[optB86b-vdW] B2 ZrCo (Pm-3m) (remark: not the ground state): DOS near E_F (about ±0.2 eV) = 1.192 states/eV per atom, average Fermi velocity = 3.762 10⁵ m/s, spin polarisation in the vicinity of the Fermi level = -11.04 %, largest single-site spin moment (m_max) = 0.497 μB
[LDA] ordered Ba₀.₅Sr₀.₅ (P-6m2, hexagonal): DOS near E_F (about ±0.2 eV) = 1.364 states/eV per atom, average Fermi velocity = 2.550 10⁵ m/s
[WC] YScZnIn (F-43m, cubic): DOS near E_F (about ±0.2 eV) = 0.785 states/eV per atom, average Fermi velocity = 2.836 10⁵ m/s
[LDA] ZrAuCd4 (P6/mmm), on the lattice of ZrAuZn4: DOS near E_F (about ±0.2 eV) = 0.394 states/eV per atom
[TM] Hf2SiB6 (P6/mmm): DOS near E_F (about ±0.2 eV) = 0.202 states/eV per atom
[revTPSS] MgTlO₆Cl (P312, trigonal): DOS near E_F (about ±0.2 eV) = 0.515 states/eV per atom
[OFR2] HfAl₇ (Fm-3m, cubic): DOS near E_F (about ±0.2 eV) = 0.534 states/eV per atom
[LAK] AuSn₂Sb (R-3m, rhombohedral), +1% equibiaxial strain in (0001): DOS near E_F (about ±0.2 eV) = 0.403 states/eV per atom, average Fermi velocity = 9.921 10⁵ m/s, energy difference ΔE with respect to the unstrained lattice = 0.961 meV per atom, average in-plane stress (σ_xx + σ_yy)/2 (tensile > 0) = 0.502 GPa